Computed values

At the r²SCAN level, Bi2SiO5 in Cmc21 shows an enthalpy of formation of -1.99 eV atom⁻¹. At the r²SCAN level, CsScTe₃ (cesium scandium telluride) in P2₁/c, no. 14 shows an enthalpy of formation of -1.19 eV atom⁻¹. At the r²SCAN level, TaCuO₂F₂ in Cmcm, no. 63 shows an enthalpy of formation of -2.56 eV atom⁻¹. At the HSE06 level, Ba2ZnF6 in Fm-3m shows an enthalpy of formation of -3.44 eV atom⁻¹. At the r²SCAN level, the Lu-Ir-Pt compound Lu₂IrPt in Fm3̄m, no. 225 shows an enthalpy of formation of -1.16 eV atom⁻¹. According to r2SCAN+rVV10, K₂HfSe₃ (potassium hafnium selenide) in C2/m, no. 12 has an enthalpy of formation of -1.57 eV atom⁻¹. At the r²SCAN level, B20 CoSi in P213 shows an enthalpy of formation of -0.48 eV atom⁻¹. Experimentally, it has a formation enthalpy of -24 kcal/mol (FeSi type). At the r²SCAN level, cubic SrVO3 in Pm-3m shows an enthalpy of formation of -3.04 eV atom⁻¹. At the r2SCAN+rVV10 level, cubic calcium hexafluorozirconate shows an enthalpy of formation of -4.12 eV atom⁻¹. According to r²SCAN, RbAu (rubidium auride) in Pnma, no. 62 has an enthalpy of formation of -0.33 eV atom⁻¹. At the r²SCAN level, Heusler Ni₂LiGe shows an enthalpy of formation of -0.32 eV atom⁻¹. According to LDA, LaIrSi₃ (lanthanum iridium silicide) in I4mm, no. 107 has an enthalpy of formation of -0.91 eV atom⁻¹. According to r2SCAN+rVV10, zinc-blende MgSe in F-43m has an enthalpy of formation of -1.45 eV atom⁻¹. As measured, MgSe (phase not stated) has a formation enthalpy of -65.2 kcal/mol (298 K). At the r²SCAN level, DyWN₂ (dysprosium tungsten nitride) in P6₃/mmc, no. 194 shows an enthalpy of formation of -0.96 eV atom⁻¹. At the GGA-PBEsol level, NaN₃ (sodium azide) in I4/mcm, no. 140 shows an enthalpy of formation of -0.13 eV atom⁻¹. Measurements on NaN3 (R-3m) find a formation enthalpy of 5.1 kcal/mol. According to r2SCAN+rVV10, MgRbSF in P6₃mc, no. 186 has an enthalpy of formation of -2.37 eV atom⁻¹. At the r²SCAN level, the Ir-Be-Zn compound IrBe₂Zn in Fm3̄m, no. 225 shows an enthalpy of formation of -0.33 eV atom⁻¹. At the r2SCAN+rVV10 level, Ba₂CdAs₂ (barium cadmium arsenide) in Ibam, no. 72 shows an enthalpy of formation of -1.13 eV atom⁻¹. At the r2SCAN+rVV10 level, the Lu-Pd-Bi compound Lu₅Pd₂Bi in I4/mcm, no. 140 shows an enthalpy of formation of -0.73 eV atom⁻¹. According to r²SCAN, Sc₂WO₆ (scandium tungsten oxide) in P2₁2₁2₁, no. 19 has an enthalpy of formation of -3.20 eV atom⁻¹. According to r2SCAN+rVV10, Cs₂Sn₂O₃ (cesium tin oxide) in I4/mmm, no. 139 has an enthalpy of formation of -1.61 eV atom⁻¹. According to HSE06+D3, Al₂SeS₂ in I4₁md, no. 109 has an enthalpy of formation of -1.10 eV atom⁻¹. At the r2SCAN+rVV10 level, RbCaAs (rubidium calcium arsenide) in P4/nmm, no. 129 shows an enthalpy of formation of -1.04 eV atom⁻¹. According to r²SCAN, KGa₃Ge (potassium gallium germanide) in I4mm, no. 107 has an enthalpy of formation of -0.19 eV atom⁻¹. According to r2SCAN+rVV10, Li₂InSb (lithium indium antimonide) in Fm3̄m, no. 225 has an enthalpy of formation of -0.43 eV atom⁻¹. According to r2SCAN+rVV10, BaCuZnAs₂ (barium copper zinc arsenide) in I4̄m2, no. 119 has an enthalpy of formation of -0.70 eV atom⁻¹. At the r²SCAN level, the Pt-Au compound PtAu₄ in I4/m, no. 87 shows an enthalpy of formation of 0.03 eV atom⁻¹. At the r2SCAN+rVV10 level, GeO2 in P-3m1 shows an enthalpy of formation of -1.71 eV atom⁻¹. Experimentally, GeO2 (phase not stated) has a formation enthalpy of -580 kJ/mol (298 K). According to r²SCAN, KSr2Cu2 in P-6m2 has an enthalpy of formation of -0.04 eV atom⁻¹. At the r2SCAN+rVV10 level, VO2F in Cc shows an enthalpy of formation of -2.62 eV atom⁻¹. At the r²SCAN level, Y₂ZrO₅ (yttrium zirconium oxide) in P1̄, no. 2 shows an enthalpy of formation of -3.84 eV atom⁻¹. According to r2SCAN+rVV10, Pt3Pb2Te2 in Pmmn has an enthalpy of formation of -0.31 eV atom⁻¹.